Calculated properties

InP (indium phosphide) (space group F-43m), pure shear stress on the (110) plane in the [001] direction
functional: r²SCAN
relative volume change at 1.4% shear strain: 0.0 %
relative volume change at 3.5% shear strain: 0.0 %
relative volume change at 7% shear strain: -0.1 %
relative volume change at 10.5% shear strain: -0.1 %
relative volume change at 14% shear strain: -0.2 %
relative volume change at 17.5% shear strain: -0.3 %

WSi2 (tungsten disilicide) (space group I4/mmm), C11b phase, (100) equibiaxial tensile strain, relaxed along the plane normal
functional: r²SCAN
ΔV/V0 at 0.8% biaxial strain: 1.2 %
ΔV/V0 at 2% biaxial strain: 3.1 %
ΔV/V0 at 4% biaxial strain: 6.3 %
ΔV/V0 at 6% biaxial strain: 9.4 %
ΔV/V0 at 8% biaxial strain: 12.4 %

GaN (gallium nitride) (space group P63mc), wurtzite-type, sheared along [-12-10] on (10-11) with the remaining stresses relaxed to zero
functional: r²SCAN
relative volume change at 21% shear strain: -1.2 %
relative volume change at 24.5% shear strain: -1.7 %
relative volume change at 28% shear strain: -2.2 %
relative volume change at 31.5% shear strain: -3.0 %
relative volume change at 33.2% shear strain: -3.4 %
relative volume change at 35% shear strain: -4.1 %

C (carbon) (space group Fd-3m), pure shear stress on the (111) plane in the [-1-12] direction
functional: r²SCAN
relative volume change at 1.4% shear strain: 0.0 %
relative volume change at 3.5% shear strain: 0.0 %
relative volume change at 7% shear strain: 0.2 %
relative volume change at 10.5% shear strain: 0.4 %
relative volume change at 14% shear strain: 0.7 %
relative volume change at 17.5% shear strain: 1.2 %

Si (space group Fd-3m), ordered alloy with Pb on 1 of 16 Si sites, neutral Si15Pb cell of symmetry F-43m, in tension along [111], other stresses relaxed
functional: r²SCAN
volumetric strain at a tensile strain of 15%: 11.1 %
volumetric strain at a tensile strain of 16.5%: 12.1 %
volumetric strain at a tensile strain of 17.5%: 12.8 %
volumetric strain at a tensile strain of 18.8%: 13.6 %
volumetric strain at a tensile strain of 20%: 14.5 %

TiN (space group Fm-3m), under a constant hydrostatic pressure of 8 GPa, in shear on (110) along [1-10], other stresses relaxed, stress and strain counted from the hydrostatic state
functional: r²SCAN
remark: past the first instability in r2SCAN
relative volume change at 14% shear strain: 2.9 %
relative volume change at 17.5% shear strain: 4.4 %
relative volume change at 21% shear strain: 6.0 %
relative volume change at 24.5% shear strain: 7.8 %
relative volume change at 28% shear strain: 9.6 %

GaAs (gallium arsenide) (space group F-43m), pure shear stress on the (001) plane in the [110] direction
functional: r²SCAN
relative volume change at 1.4% shear strain: 0.0 %
relative volume change at 3.5% shear strain: 0.0 %
relative volume change at 7% shear strain: 0.1 %
relative volume change at 10.5% shear strain: 0.3 %
relative volume change at 14% shear strain: 0.4 %
relative volume change at 17.5% shear strain: 0.7 %

AlN (aluminum nitride) (space group P63mc), wurtzite, uniaxial tension along [0001], all other stress components relaxed
functional: r²SCAN
volumetric strain at a tensile strain of 1%: 0.6 %
volumetric strain at a tensile strain of 2.5%: 1.6 %
volumetric strain at a tensile strain of 5%: 3.4 %
volumetric strain at a tensile strain of 7.5%: 5.3 %
volumetric strain at a tensile strain of 10%: 7.4 %
volumetric strain at a tensile strain of 12.5%: 9.6 %

CeO2 (ceria) (space group Fm-3m), fluorite structure, uniaxial tension along [111], all other stress components relaxed
functional: r²SCAN
volumetric strain at a tensile strain of 1%: 0.3 %
volumetric strain at a tensile strain of 2.5%: 0.7 %
volumetric strain at a tensile strain of 5%: 1.6 %
volumetric strain at a tensile strain of 7.5%: 2.7 %
volumetric strain at a tensile strain of 10%: 3.8 %
volumetric strain at a tensile strain of 12.5%: 5.1 %

CoSi2 (cobalt disilicide) (space group Fm-3m), CaF2-type, (110) biaxial tension, equal in-plane strains, zero out-of-plane normal stress
functional: r²SCAN
ΔV/V0 at 0.8% biaxial strain: 0.9 %
ΔV/V0 at 2% biaxial strain: 2.1 %
ΔV/V0 at 4% biaxial strain: 3.6 %

Al (space group Fm-3m), in compression along [110], other stresses relaxed
functional: r²SCAN
remark: past the peak, where the crystal may have given way; past the first instability in r2SCAN
relative volume change at 25.5% compressive strain: -2.4 %

Ta (tantalum) (space group Im-3m), uniaxial tension along [111] superimposed on a constant hydrostatic pressure of 8 GPa, other stress components relaxed, stress and strain relative to the hydrostatic state
functional: r²SCAN
remark: past the first instability in r2SCAN
volumetric strain at a tensile strain of 22.5%: 7.5 %
volumetric strain at a tensile strain of 25%: 8.7 %
volumetric strain at a tensile strain of 27.5%: 9.8 %
volumetric strain at a tensile strain of 30%: 10.9 %
volumetric strain at a tensile strain of 32.5%: 11.9 %
volumetric strain at a tensile strain of 35%: 12.9 %